First-principles data

amorphous Zr2Al2O7, reaction Al-O + NH3 → Al-NH2 + H-O of one molecule with one Al-O bond, at one 1.79 Å bond picked for a low product, with the attacked Al bonded to 4 O, and the leaving O to 2 Al and 1 Zr at angles of 112° and 135° to the bond by r²SCAN on r²SCAN+rVV10 geometries (remark: barely checked against measurements; a learned potential made the glass; other bonds change too; probably about 0.2 eV too low, to judge by coupled cluster on molecules; the search is unsure in glasses with a metal; includes the molecule's move from another atom, where it may react more easily; the attacked bond doesn't fully break) → ETS − E(lowest state of the molecule beside the bond) 1.00 eV
unpassivated clean GaP(110) surface, reaction Mg(C5H5)2(g) → MgC5H5* + C5H5* (dissociative adsorption; MgC5H5 goes to the Ga atom and C5H5 to the P atom) at two top atoms that surface each other across a trough (bare Ga and bare P), 1.25 nm² cell by RPBE//r²SCAN+rVV10 (remark: r2SCAN+rVV10 missed its lab check on barriers; the saddle covers only part of the step) → forward reaction barrier from the adsorbed state 1.36 eV, energy of the transition state above the separated reactants 1.64 eV, reverse barrier (from the adsorbed state) 0.18 eV, overall activation energy, largest rise from any state to a later one 1.64 eV
a-Hf₂Si₂O₅N₂, reaction Si-N + NH3 → Si-NH2 + H-N of one molecule with one Si-N bond, at one 1.7 Å bond picked as typical, with the attacked Si bonded to 2 O and 2 N, and the leaving N to 3 Si at angles of 122° and 123° to the bond by PBE0-D3(BJ) on r²SCAN+rVV10 geometries (remark: barely checked against measurements; a learned potential made the glass; other bonds change too; probably about 0.2 eV too low, to judge by coupled cluster on molecules; the search is unsure in glasses with a metal; includes the molecule's move from another atom, where it may react more easily; the attacked bond doesn't fully break; a higher saddle may lie on the way) → ETS − E(lowest state of the molecule beside the bond) 3.62 eV
amorphous InGaZnO₄ surface with an OH density of 6.9 nm⁻², reaction O-H* + ZnEt2 → O-ZnEt* + C2H6 (first ligand exchange), 1.16 nm² cell by rev-vdW-DF2//r²SCAN+rVV10 (remark: r2SCAN+rVV10 missed its lab check on barriers; one patch of a glass that a learned potential made) → forward reaction barrier from the adsorbed state 0.53 eV, energy of the transition state above the separated reactants -0.41 eV, Ea,rev (from adsorbed products) 1.22 eV, overall activation energy, largest rise from any state to a later one, with desorption included 0.53 eV
TiN (100), bare, reaction MoF6 → MoF6* (between the inhibitors) at a full inhibitor layer of aniline (bound by aniline → C6H6N* + ½ H2; 4.5 per nm²), less one molecule per cell,, 1.78 nm² cell by rev-vdW-DF2//r²SCAN+rVV10 (remark: not checked against measurements; the adsorbed precursor is ionized, so this holds only at about one per cell; the top may be a constrained point on the way into the layer) → transition-state energy relative to the adsorbed state 0.06 eV
Si₀.₂₅Ge₀.₇₅(001)-(2×1):H, with the reaction site excluded from the H coverage, reaction Si2H6(g) → SiH3* + SiH3* (dissociative adsorption) at the two atoms of one dimer (bare Si and bare Si), 2.51 nm² cell by rev-vdW-DF2//r²SCAN+rVV10 (remark: r2SCAN+rVV10 missed its lab check on barriers; one random arrangement of the alloy) → forward reaction barrier from the adsorbed state 0.56 eV, energy of the transition state above the separated reactants 0.16 eV, reverse barrier 2.55 eV, overall activation energy, largest rise from any state to a later one 0.56 eV
a-Si₃N₄ with 4.3 NH₂/nm² and 4.3 NH/nm², reaction NH2* + tBuCOOH → O2CtBu* + NH3 (tBuCOOH = pivalic acid), 1.16 nm² cell by rev-vdW-DF2//r²SCAN+rVV10 (remark: r2SCAN+rVV10 missed its lab check on barriers; its edge-sharing tetrahedra may be unusually reactive; one patch of a glass that a learned potential made; the slab has a lower form) → transition-state energy relative to the adsorbed state 0.78 eV, saddle-point energy relative to the isolated reactants -0.22 eV
amorphous HfO2, reaction Hf-O + NH3 → Hf-NH2 + H-O of one molecule with one Hf-O bond, at one 2.2 Å bond picked as typical, with the attacked Hf bonded to 6 O, and the leaving O to 4 Hf at angles of 99°, 102° and 105° to the bond by r²SCAN on r²SCAN+rVV10 geometries (remark: barely checked against measurements; a learned potential made the glass; other bonds change too; probably about 0.2 eV too low, to judge by coupled cluster on molecules; the search is unsure in glasses with a metal; includes the molecule's move from another atom, where it may react more easily; the attacked bond doesn't fully break) → ETS − E(lowest state of the molecule beside the bond) 3.09 eV
otherwise H-passivated 4H-SiC(0001̄) surface with bilayer-high steps, reaction SiCl4(g) → SiCl3* + Cl* (dissociative adsorption; SiCl3 goes to the C atom and Cl to the Si atom) at an atom of a step's edge and a top atom bonded to it (bare Si and bare C), 2.62 nm² cell by HSE06-D3(BJ)//r²SCAN+rVV10 (remark: r2SCAN+rVV10 missed its lab check on barriers) → forward reaction barrier from the adsorbed state 0.07 eV, energy of the transition state above the separated reactants -0.50 eV, reverse barrier 3.20 eV, overall activation energy, largest rise from any state to a later one 0.07 eV
HfF4(100) with one added HfF4 unit, ligand transfer F* + SiCl2(CH3)2 → Cl* + SiFCl(CH3)2, which hands Cl to the added Hf atom (originally bonded to 6 F), 1.52 nm² cell by RPBE//r²SCAN+rVV10 (remark: r2SCAN+rVV10 missed its lab check on barriers) → intrinsic barrier from the adsorbed state 0.75 eV, ΔETS (relative to the separated reactants) 0.86 eV, reverse activation barrier relative to the adsorbed products 0.83 eV, overall energy barrier, desorption included (largest energy rise from any state to any later state) 0.86 eV
unpassivated GaN(101̄0) surface, etch step HBr(g) → Br (on 1 Ga) + H (on 1 N) (HBr splitting its H-Br bond, starting over Ga and N), 0.99 nm² cell by r²SCAN+rVV10 (remark: not checked against measurements; no saddle was found) → kinetic barrier from the starting point of the reaction pathway 0.00 eV
amorphous SiO2 with 4.1 OH per nm², reaction Ru(cymene)(chd) → Ru(cymene)* + chd (with further changes of bonds; Ru(cymene)(chd) = (1,3-cyclohexadiene)(p-cymene)ruthenium), 1.45 nm² cell by optB88-vdW//r²SCAN+rVV10 (remark: r2SCAN+rVV10 missed its lab check on barriers; a lower path may exist; one patch of a glass that a learned potential made; other bonds change too; the products lie above the transition state; the saddle may be that of another motion; the slab has a lower form) → transition-state energy relative to the adsorbed state 1.64 eV, saddle-point energy relative to the isolated reactants 0.08 eV
adsorbate-free α-MoO₃(010), ligand transfer O* + COF2 → O-COF* + F*, which hands F to a top Mo atom (originally bonded to 6 O), 1.29 nm² cell by RPBE//r²SCAN+rVV10 (remark: not checked against measurements; the slab may be too thin) → intrinsic barrier from the adsorbed state 1.77 eV, ΔETS (relative to the separated reactants) 2.05 eV, reverse barrier 0.99 eV, overall energy barrier (largest energy rise from any state to any later state) 2.05 eV
mixed-dimer (2×4) reconstruction of clean InP(001), reaction CBr4(g) → CBr3* + Br* (dissociative adsorption; CBr3 goes to the In atom and Br to the P atom) at the two atoms of one dimer (bare In and bare P), 2.77 nm² cell by ωB97M-V//r²SCAN+rVV10 (remark: r2SCAN+rVV10 missed its lab check on barriers) → forward reaction barrier from the adsorbed state 0.99 eV, energy of the transition state above the separated reactants 0.48 eV, reverse barrier 1.91 eV
α-phase Al₂O₃(0001) surface after hydroxylation, with an areal density of bridging OH of 15.3 nm⁻², reaction O-H* + ZrCp(NMe2)3 → O-Zr(C5H5)(NMe2)2* + HNMe2 (first ligand exchange), 1.37 nm² cell by ωB97M-V//r²SCAN+rVV10 (remark: r2SCAN+rVV10 missed its lab check on barriers) → forward reaction barrier from the adsorbed state 1.20 eV, energy of the transition state above the separated reactants 0.06 eV, Ea,rev (from adsorbed products) 0.52 eV
H-terminated Ge(001)-(2×1), reaction PH3(g) + H* → PH2* + H2(g) (exchange with a surface group; the two bonds swap partners) at a surface Ge atom, 2.56 nm² cell by ωB97M-V//r²SCAN+rVV10 with a CCSD(T) cluster correction (remark: not checked against measurements) → forward reaction barrier from the adsorbed state 2.57 eV, energy of the transition state above the separated reactants 2.27 eV, Ea,rev (from adsorbed products) 2.60 eV, overall activation energy, largest rise from any state to a later one, with desorption included 2.57 eV
Si(001)-(2×1) with all other surface sites capped by Cl, reaction Cl* + H* → HCl(g) (recombinative desorption) at the two atoms of one dimer (Ge-Cl and Ge-H), 2.36 nm² cell by HSE06-D3(BJ)//r²SCAN+rVV10 (remark: r2SCAN+rVV10 missed its lab check on barriers) → forward activation energy 1.71 eV, Ea,rev (from adsorbed products) 0.12 eV, overall activation energy, largest rise from any state to a later one, with desorption included 2.07 eV
Si(110):H with one Si–H bond per top-layer atom, reaction aniline → NHPh* + H* (by N-H scission, opening one of the surface's Si-Si bonds), 1.25 nm² cell by optB88-vdW//r²SCAN+rVV10 (remark: r2SCAN+rVV10 missed its lab check on barriers) → transition-state energy relative to the adsorbed state 1.55 eV, saddle-point energy relative to the isolated reactants 0.94 eV
amorphous Ta2O5 with 4.7 OH per nm², reaction C4H9S* + H2 → BuSH + H* at a full inhibitor layer of butanethiol (bound by BuSH + OH* → C4H9S* + H2O; 3.1 per nm²), 1.27 nm² cell by r²SCAN+rVV10 (remark: this method missed its lab check on layers' densities and losses; one patch of a glass that a learned potential made; the slab has a lower form) → transition-state energy relative to the adsorbed state 1.19 eV, saddle-point energy relative to the isolated reactants 1.13 eV, reaction energy from the separated reactants to the adsorbed products 0.73 eV, E(separated products) − E(separated reactants) 1.56 eV, gaseous product desorption energy 0.83 eV
amorphous TiO₂ surface with an OH density of 4.1 nm⁻², reaction butanal → C4H7O* + H* (as an enolate), 1.46 nm² cell by ωB97M-V//r²SCAN+rVV10 (remark: r2SCAN+rVV10 missed its lab check on barriers; one patch of a glass that a learned potential made) → transition-state energy relative to the adsorbed state 1.36 eV, saddle-point energy relative to the isolated reactants 0.12 eV
F-terminated β-Ga₂O₃(010) (11.6 F/nm²), ligand transfer F* + AlCl(CH3)2 → CH3* + AlFCl(CH3), which hands CH3 to a top Ga atom (originally bonded to 3 F and 2 O; already with 1 CH3 in place of as many F), 1.37 nm² cell by HSE06-D3(BJ)//r²SCAN+rVV10 (remark: r2SCAN+rVV10 missed its lab check on barriers; a higher saddle may lie on the way; a lower path may exist; the barrier may be largely the molecule's release from another site; the surface is metastable, as it has a lower form) → intrinsic barrier from the adsorbed state 1.84 eV, ΔETS (relative to the separated reactants) -0.08 eV, reverse activation barrier relative to the adsorbed products 0.54 eV
a-Si₂N₂O, reaction Si-N + NH3 → Si-NH2 + H-N of one molecule with one Si-N bond, at the bond with the lowest transition state found by rev-vdW-DF2 on r²SCAN+rVV10 geometries (remark: barely checked against measurements; a learned potential made the glass; probably about 0.2 eV too low, to judge by coupled cluster on molecules) → ETS − E(lowest state of the molecule beside the bond) 0.55 eV
bare Mo(110), reaction C2H5S* + H2 → C2H6S + H* at a full inhibitor layer of diethyl sulfide (bound by Et2S → C2H5S* + C2H5*; 2.6 per nm²), 1.54 nm² cell by r²SCAN+rVV10 (remark: this method missed its lab check on layers' densities and losses; the reference surface relaxed to a lower form; the saddle may be that of another motion) → transition-state energy relative to the adsorbed state 0.52 eV, saddle-point energy relative to the isolated reactants 0.47 eV, greatest barrier out of a local minimum on the reaction path 1.72 eV
bare Cu(111) facet, reaction SiH2Cl* → SiH2* + Cl* (further dissociation; following SiH2Cl2 → SiH2Cl* + Cl*; the grafted Si is bonded to three Cu of the surface), 0.88 nm² cell by r²SCAN+rVV10 (remark: not checked against measurements) → forward activation energy 0.29 eV, reverse barrier 0.29 eV